Simulation summary

At the r2SCAN+rVV10 level, Si1 Th1 (Cmcm, no. 63) shows an E_f of -0.71 eV/atom. In experiments on Si1 Th1 (Pnma), the formation enthalpy is -126 kJ/mol, or -0.653 eV/atom (298 K). At the DFT-r2SCAN level, B1 C1 Nb1 Ta1 (Cmcm, no. 63) shows a shear modulus G of 179 GPa and a modulus of elasticity in tension of 445 GPa. At the DFT-r2SCAN level, InZrF7 (P21/c) shows a shear modulus G of 41 GPa and a modulus of elasticity in tension of 99 GPa. According to DFT-r2SCAN, Li2HgAl2S5 (Cm) has a crystal density of 3.39 g/cm3, an energy relative to competing phases of 38 meV atom⁻¹ and a cohesive energy per atom of 3.75 eV/atom. At the HSE06, as a correction to r2SCAN+rVV10 level, the (0001) facet of Bi8 Cd1 O24 Sr3 (P3̄1m, no. 162) shows an ionization energy I from DFT-HSE06 of 8.95 eV and an EA (HSE06, most stable surface) of 6.70 eV. According to r2SCAN+rVV10, Cu3Se2S (P63/mmc) has a theoretical E_gap of 0.00 eV. According to DFT-r2SCAN, Ni1 Pt1 (P4/mmm, no. 123) (remark: the magnetic order is undecided) has a net magnetic moment μ of 0.62 μB/atom. When Ni1 Pt1 (disordered, Fm-3m) is measured, the saturation moment per atom is 0.25 μB (disordered, vibrating sample magnetometer). According to DFT-HSE06, Cd1 O2 Tl2 (P6₃mc, no. 186) has a theoretical minimum direct band gap of 2.05 eV. At the r2SCAN+U level, the (101̄3) facet of Al1 Be2 Cu1 O4 (P3̄m1, no. 164) shows a surface energy σ of 1.62 J/m². At the r2SCAN+rVV10 level, Ge1 O6 Ta2 (P1̄, no. 2) shows an E_f of -2.72 eV/atom. At the DFT (LDA) level, the (110) facet of Pt4 Si1 (Cmmm, no. 65) shows a surface energy σ of 2.03 J/m². At the DFT-PBEsol level, As4 K5 (C2/m, no. 12) shows an E_f of -0.43 eV/atom. When As4 K5 (C2/m) is measured, the formation enthalpy is -0.5213 eV/atom (298 K). At the DFT-r2SCAN level, N1 Zn3 Zr3 (Fd3̄m, no. 227) shows a bulk elastic modulus of 139 GPa. At the DFT-r2SCAN level, Be4 N4 Zr1 (I4/m, no. 87) shows an E_f of -1.22 eV/atom. According to r2SCAN+U, Ba2Ga2O5 (Imma) has an E_f of -2.55 eV/atom. According to DFT-r2SCAN, the (10-11) surface of Ti6Ru7Al (R-3) has a surface energy σ of 3.01 J/m². According to DFT-r2SCAN, the (130) facet of Mn5 Pt6 Sb5 (I4̄, no. 82) has a surface energy σ of 1.05 J/m². According to DFT-r2SCAN, the (110) surface of BeAl2C2 (I-42d) has a surface energy σ of 2.13 J/m². According to DFT-r2SCAN, Bi1 Ni4 Ta1 (P4/nmm, no. 129) has a shear modulus G of 42 GPa and a modulus of elasticity in tension of 105 GPa. At the r2SCAN+U level, Ag1 O6 V2 (C2/c, no. 15) shows a net magnetic moment μ of 0.00 μB/atom. At the DFT-r2SCAN level, B4 Ga3 O12 Tl1 (R3̄, no. 148) shows an E_f of -2.18 eV/atom. At the DFT-r2SCAN level, Gd2 O2 Se3 V2 (P3m1, no. 156) shows a net magnetic moment μ of 0.00 μB/atom. According to RPBE, the (0001) facet of Nb2 S6 Ti1 (P3̄m1, no. 164) has a RPBE-calculated hydrogen adsorption energy ΔE_H* of -0.07 eV. According to r2SCAN+U+rVV10, O11 Ti5 Tl2 (P2₁/m, no. 11) has an E_f of -2.85 eV/atom. At the r2SCAN+rVV10 level, S3 Te1 W2 (P6₃/mmc, no. 194) shows an E_f of -0.69 eV/atom. According to DFT-HSE06, Bi3 Ga5 O12 (Ia3̄d, no. 230) has a theoretical minimum direct band gap of 4.56 eV. At the DFT-r2SCAN level, Ba3Al12S20 (P21) shows a crystal density of 2.81 g/cm3, an energy relative to competing phases of 33 meV atom⁻¹ and a cohesive energy per atom of 4.58 eV/atom. At the DFT-r2SCAN level, an interstitial H atom (Hᵢ) in In12 Sn3 Zr5 (I4/m, no. 87) shows an E_bind (single H interstitial) of -0.71 eV, a ΔV_rel(H_i) of 4.5 Å³ and a M_tot(host cell + one H atom) − M_tot(host cell) of 0.00 μB. According to DFT-r2SCAN, Al1 B4 Ta1 (P6/mmm, no. 191) has an atomic volume of 8.8 Å3/atom. According to DFT-HSE06, Ac1 Ca2 I4 P1 (P3m1, no. 156) has a theoretical E_gap of 2.84 eV. According to HSEsol, Al31 Au1 Sn16 Te16 (P2, no. 3) has a net magnetic moment μ of 0.00 μB/atom. At the DFT-r2SCAN level, BeGaAlGeN4 (I-4) shows an ε∞ (r2SCAN) of 4.86.